Calculated properties

crystal, space group, method, area of the smallest cell commensurate with sapphire(0001) at no more than 2% misfit [Å²], ε_misfit (best simple match on α-Al₂O₃(0001)) [%]
NiGeTeO₆, P4₂nm, r2SCAN+U, 143, 8.6